[r2SCAN] Rh2Pt6Zn (P42/mnm, No. 136): electrons per atom (filled shells, Rh 4d) = 8.3, band centre from the Fermi level (filled shells, Rh 4d) = -2.50 eV, electrons per atom (filled shells, Pt 5d) = 8.9, band centre from the Fermi level (filled shells, Pt 5d) = -3.48 eV, electrons per atom (filled shells, Zn 3d) = 10, band centre from the Fermi level (filled shells, Zn 3d) = -7.07 eV
[r2SCAN] Ta6W5Ge (Immm, No. 71): electrons per atom (filled shells, Ta 5d) = 4.0, band centre from the Fermi level (filled shells, Ta 5d) = -2.31 eV, electrons per atom (filled shells, W 5d) = 5.0, band centre from the Fermi level (filled shells, W 5d) = -2.13 eV, electrons per atom (filled shells, Ge 4s) = 1.3, band centre from the Fermi level (filled shells, Ge 4s) = -9.66 eV
[r2SCAN] NbVFe (Imma, No. 74): electrons per atom (filled shells, Nb 4d) = 4.3, band centre from the Fermi level (filled shells, Nb 4d) = -2.04 eV, electrons per atom (filled shells, V 3d) = 3.9, band centre from the Fermi level (filled shells, V 3d) = -1.88 eV, electrons per atom (filled shells, Fe 3d) = 6.7, band centre from the Fermi level (filled shells, Fe 3d) = -2.60 eV
[r2SCAN+rVV10] RbLiTeI6 (P312, No. 149): electrons per atom (filled shells, Rb 4p) = 6.0, band centre from the valence band top (filled shells, Rb 4p) = -9.79 eV, electrons per atom (filled shells, Te 5s) = 2.0, band centre from the valence band top (filled shells, Te 5s) = -11.18 eV, electrons per atom (filled shells, Te 5p) = 3.2, electrons per atom (filled shells, I 5p) = 5.4
[r2SCAN] La3RuPt2Sn3 (P-62m, No. 189): electrons per atom (filled shells, Pt 5d) = 9.0, band centre from the Fermi level (filled shells, Pt 5d) = -3.32 eV, electrons per atom (filled shells, Sn 5s) = 1.3, band centre from the Fermi level (filled shells, Sn 5s) = -7.40 eV, electrons per atom (filled shells, Sn 5p) = 2.7, band centre from the Fermi level (filled shells, Sn 5p) = -2.58 eV
[r2SCAN] Bi3ScO6 (P21/c, No. 14): electrons per atom (filled shells, Bi 6s) = 1.8, band centre from the valence band top (filled shells, Bi 6s) = -8.34 eV, electrons per atom (filled shells, Bi 6p) = 1.3, band centre from the valence band top (filled shells, Bi 6p) = -3.87 eV, electrons per atom (filled shells, Sc 3d) = 1.2, band centre from the valence band top (filled shells, Sc 3d) = -3.04 eV
[r2SCAN+rVV10] AsSBr (P21/c, No. 14): electrons per atom (filled shells, As 4s) = 1.8, band centre from the valence band top (filled shells, As 4s) = -9.85 eV, electrons per atom (filled shells, As 4p) = 2.6, electrons per atom (filled shells, S 3p) = 4.3, band centre from the valence band top (filled shells, S 3p) = -2.48 eV, electrons per atom (filled shells, Br 4p) = 5.3
[r2SCAN+rVV10] C15H10F6S2 (P-1, No. 2): electrons per atom (filled shells, C 2p) = 2.6, band centre from the valence band top (filled shells, C 2p) = -5.12 eV, electrons per atom (filled shells, H 1s) = 0.6, band centre from the valence band top (filled shells, H 1s) = -5.36 eV, electrons per atom (filled shells, S 3p) = 3.7, band centre from the valence band top (filled shells, S 3p) = -3.27 eV
[r2SCAN+rVV10] K3NaAg2Sb2 (Pm, No. 6): electrons per atom (filled shells, Sb 5p) = 4.5, band centre from the valence band top (filled shells, Sb 5p) = -1.00 eV
[r2SCAN] Ba2ZnSn3 (Pmm2, No. 25): electrons per atom (filled shells, Sn 5p) = 3.5, band centre from the Fermi level (filled shells, Sn 5p) = -2.49 eV
[r2SCAN] PtAl4B (I41/amd, No. 141): electrons per atom (filled shells, Pt 5d) = 9.0, band centre from the Fermi level (filled shells, Pt 5d) = -4.98 eV, electrons per atom (filled shells, Al 3p) = 1.9, band centre from the Fermi level (filled shells, Al 3p) = -4.52 eV, electrons per atom (filled shells, B 2p) = 2.9, band centre from the Fermi level (filled shells, B 2p) = -3.81 eV
[r2SCAN] RbCa2NpO6 (R3): electrons per atom (filled shells, Rb 4p) = 5.9, band centre from the valence band top (filled shells, Rb 4p) = -8.75 eV, electrons per atom (filled shells, Np 6d) = 1.8, band centre from the valence band top (filled shells, Np 6d) = -2.90 eV, electrons per atom (filled shells, Np 5f) = 3.5, band centre from the valence band top (filled shells, Np 5f) = -1.67 eV
[r2SCAN] Ag6InGa5 (C2/m, No. 12): electrons per atom (filled shells, Ga 4s) = 1.3, band centre from the Fermi level (filled shells, Ga 4s) = -5.97 eV, electrons per atom (filled shells, Ga 4p) = 2.2, band centre from the Fermi level (filled shells, Ga 4p) = -3.78 eV
[r2SCAN] Ba2CaWN4 (Pbca, No. 61): electrons per atom (filled shells, Ba 5p) = 6.0, band centre from the valence band top (filled shells, Ba 5p) = -11.78 eV, electrons per atom (filled shells, W 5d) = 3.9, band centre from the valence band top (filled shells, W 5d) = -2.90 eV, electrons per atom (filled shells, N 2p) = 4.4, band centre from the valence band top (filled shells, N 2p) = -1.52 eV
[r2SCAN] Mn6GaGe (P-6m2): electrons per atom (filled shells, Mn 3d) = 5.7, band centre from the Fermi level (filled shells, Mn 3d) = -3.04 eV, electrons per atom (filled shells, Ga 4s) = 1.4, band centre from the Fermi level (filled shells, Ga 4s) = -7.40 eV, electrons per atom (filled shells, Ga 4p) = 3.0, band centre from the Fermi level (filled shells, Ga 4p) = -3.45 eV
[r2SCAN] HgGa2O4 (Fd-3m): electrons per atom (filled shells, O 2p) = 5.0, band centre from the valence band top (filled shells, O 2p) = -2.64 eV
[r2SCAN] YbAgSi (P-62m, No. 189): electrons per atom (filled shells, Si 3p) = 3.1, band centre from the Fermi level (filled shells, Si 3p) = -2.21 eV
[r2SCAN] CaBi2TeO8 (Cmmm, No. 65): electrons per atom (filled shells, Te 5p) = 1.3, band centre from the Fermi level (filled shells, Te 5p) = -6.27 eV, electrons per atom (filled shells, O 2p) = 5.0, band centre from the Fermi level (filled shells, O 2p) = -3.25 eV
[r2SCAN] BaPdPt2 (R-3m, No. 166): electrons per atom (filled shells, Ba 5p) = 6.0, band centre from the Fermi level (filled shells, Ba 5p) = -13.08 eV, electrons per atom (filled shells, Pd 4d) = 9.4, band centre from the Fermi level (filled shells, Pd 4d) = -2.49 eV, electrons per atom (filled shells, Pt 5d) = 9.1, band centre from the Fermi level (filled shells, Pt 5d) = -2.84 eV
[r2SCAN] YPd15Bi4 (P4/mmm, No. 123): electrons per atom (filled shells, Bi 6p) = 3.0, band centre from the Fermi level (filled shells, Bi 6p) = -4.72 eV
[r2SCAN] Sr3EuN2Cl2 (Cm): electrons per atom (filled shells, Cl 3p) = 5.7, band centre from the valence band top (filled shells, Cl 3p) = -6.79 eV
[r2SCAN+rVV10] C7H10N2 (P21/c, No. 14): electrons per atom (filled shells, C 2p) = 2.8, band centre from the valence band top (filled shells, C 2p) = -5.31 eV, electrons per atom (filled shells, H 1s) = 0.6, band centre from the valence band top (filled shells, H 1s) = -6.47 eV, electrons per atom (filled shells, N 2p) = 4.1, band centre from the valence band top (filled shells, N 2p) = -5.80 eV
[r2SCAN+rVV10] BaSrSnBr6 (P42nm, No. 102): electrons per atom (filled shells, Ba 5p) = 6.0, band centre from the valence band top (filled shells, Ba 5p) = -11.87 eV, electrons per atom (filled shells, Sn 5s) = 2.0, band centre from the valence band top (filled shells, Sn 5s) = -4.63 eV, electrons per atom (filled shells, Sn 5p) = 1.4, electrons per atom (filled shells, Br 4p) = 5.7
[r2SCAN+rVV10] C12H11NO4 (P-1, No. 2): electrons per atom (filled shells, C 2p) = 2.6, band centre from the valence band top (filled shells, C 2p) = -5.26 eV, electrons per atom (filled shells, H 1s) = 0.7, band centre from the valence band top (filled shells, H 1s) = -5.51 eV, electrons per atom (filled shells, O 2p) = 4.4, band centre from the valence band top (filled shells, O 2p) = -4.12 eV